Task: estimate the LDA result for FePtPdCo in I$\bar{4}$m2, No. 119 (remark: doubtful: it includes the strain energy of another functional's geometry).
Answer: E$_{f}$ -0.05 eV per atom

Q: What does SCAN give for K$_{3}$Ag$_{3}$As$_{2}$ in R$\bar{3}$m, No. 166 (remark: doubtful: it includes the strain energy of another functional's geometry)?
A: The E$_{f}$ is -0.44 eV per atom.

Task: estimate the BEEF-vdW result for Re$_{3}$PtS$_{4}$Te$_{4}$ in R3m, No. 160 (remark: doubtful: it includes the strain energy of another functional's geometry).
Answer: E$_{f}$ -0.29 eV per atom

Task: estimate the HSE06 result for YPd$_{2}$Zn in Pmma, No. 51 (remark: doubtful: it includes the strain energy of another functional's geometry).
Answer: E$_{f}$ -0.81 eV per atom

Q: What does HSE06 give for Au$_{8}$Zn$_{2}$In in C2/m, No. 12?
A: The E$_{f}$ is -0.17 eV per atom.

Q: What does RPA@r2SCAN give for Cu3Ag in I4/mmm?
A: The E$_{f}$ is 0.06 eV per atom.

Task: estimate the r2SCAN result for LuBiO4 in I41/amd.
Answer: E$_{f}$ -2.01 eV per atom

Task: estimate the mBEEF result for CsPdBr3 in P63/mmc (remark: doubtful: it includes the strain energy of another functional's geometry).
Answer: E$_{f}$ -1.04 eV per atom

Q: What does SCAN+rVV10 give for InAu$_{3}$O$_{6}$ in P$\bar{1}$, No. 2?
A: The E$_{f}$ is -0.73 eV per atom.

Task: estimate the r2SCAN result for Mg$_{3}$RuPd$_{2}$Sn$_{3}$ in P$\bar{6}$2m, No. 189.
Answer: E$_{f}$ -0.43 eV per atom

Q: What does PET-OMAD-S (machine-learned potential) give for Au2AgSn4 in R-3m?
A: The E$_{f}$ is -0.13 eV per atom.

Q: What does PBEsol give for V5CuSi2 in P-4m2?
A: The E$_{f}$ is -0.38 eV per atom.

Task: estimate the rev-vdW-DF2 result for LiGaSTe in P3m1, No. 156.
Answer: E$_{f}$ -0.44 eV per atom

Q: What does PBEsol give for IrRh$_{2}$Fe$_{3}$Pt$_{2}$ in Fmmm, No. 69?
A: The E$_{f}$ is -0.10 eV per atom.

Q: What does HSE06 give for NiAuSn$_{2}$ in P2$_{1}$/m, No. 11?
A: The E$_{f}$ is -0.12 eV per atom.

Task: estimate the PBEsol result for stannite Ag$_{2}$ZnSiSe$_{4}$.
Answer: E$_{f}$ -0.25 eV per atom

Q: What does r2SCAN give for Sc$_{2}$Ge$_{2}$Se$_{7}$ in C2/m, No. 12?
A: The E$_{f}$ is -0.83 eV per atom.

Q: What does WC give for Ca2Ni3As in R-3m (remark: doubtful: it includes the strain energy of another functional's geometry)?
A: The E$_{f}$ is -0.41 eV per atom.

Task: estimate the PBEsol result for LaCu$_{2}$BiO$_{2}$Se$_{2}$ in P4mm, No. 99.
Answer: E$_{f}$ -1.36 eV per atom

Q: What does LDA give for Au$_{3}$Ga$_{3}$S$_{3}$Te$_{2}$Se in Cm, No. 8 (remark: doubtful: it includes the strain energy of another functional's geometry)?
A: The E$_{f}$ is -0.16 eV per atom.

Q: What does PBEsol give for Au$_{5}$BiO$_{5}$ in C2/m, No. 12?
A: The E$_{f}$ is 0.02 eV per atom.

Task: estimate the PBEsol result for SrMnAlIn$_{2}$ in P4/mmm, No. 123 (remark: not the ground state; doubtful).
Answer: E$_{f}$ -0.11 eV per atom

Task: estimate the RPA@r2SCAN result for TiV$_{2}$C$_{2}$ in Immm, No. 71.
Answer: E$_{f}$ -0.65 eV per atom

Q: What does TM give for RhBO3 in R-3c?
A: The E$_{f}$ is -1.61 eV per atom.

Q: What does mBEEF give for Mn$_{2}$Fe$_{3}$Al$_{4}$ in P$\bar{3}$m1, No. 164 (remark: doubtful: it includes the strain energy of another functional's geometry)?
A: The E$_{f}$ is -0.21 eV per atom.

Q: What does PET-MAD-S 1.6 (machine-learned potential) give for Ba$_{2}$SrAl$_{2}$As$_{4}$ in C2/m, No. 12?
A: The E$_{f}$ is -1.15 eV per atom.

Task: estimate the LDA result for Rb$_{2}$TiBr$_{4}$I$_{2}$ in C2/m, No. 12.
Answer: E$_{f}$ -1.97 eV per atom

Q: What does r2SCAN give for BaAu$_{3}$Si in P4/nmm, No. 129?
A: The E$_{f}$ is -0.61 eV per atom.

Task: estimate the MACE-MPA-0 (machine-learned potential) result for ZnSiPBi in Cc, No. 9.
Answer: E$_{f}$ 0.00 eV per atom

Q: What does r2SCAN give for Au$_{4}$Ag$_{3}$ in Immm, No. 71?
A: The E$_{f}$ is -0.07 eV per atom.

Measurements on NbC (Fm-3m) find a formation enthalpy of -33.2 kcal/mol, or -0.72 eV/atom (298 K).
Q: What does PBEsol give for NbC in Immm (remark: doubtful: the cell isn't fully relaxed)?
A: The E$_{f}$ is -0.64 eV per atom.

Q: What does RPA@r2SCAN give for IrNiGe2Si2 in R-3m?
A: The E$_{f}$ is -0.17 eV per atom.